Calculated properties

Q: What does r2SCAN-D4/SMD//B3LYP-D4 give for the aqueous oxidation of the Si-H bond of SiH2(OH)-H by peracetic acid (3 further explicit waters, etchant at 1 mol/L, multistep oxidation) (remark: this method missed its lab check; the change with temperature is unreliable)?
A: The log10 of the Eyring rate constant per bond (s⁻¹) at 80 °C and 1 M etchant is 3.6.